Calculated properties

Crystal & Symmetry & Theory & Result \\
\hline
KTlGeTe2S & C2/m & r²SCAN+rVV10 & Ge 4s-band center vs. VBM (occupied states) -9.57 eV; Ge 4p orbital occupancy per atom 2.3; Te 5s orbital occupancy per atom 1.8; Te 5s-band center vs. VBM (occupied states) -10.35 eV; Te 5p orbital occupancy per atom 4.5; Te 5p-band center vs. VBM (occupied states) -1.65 eV \\
Cs$_{3}$La$_{2}$YTe$_{6}$ & C2/m & r²SCAN+rVV10 & nearest-neighbour Y–Te distance 3.12 angstrom; nearest-neighbour La–Te distance 3.24 angstrom; nearest-neighbour Cs–Te distance 3.78 angstrom \\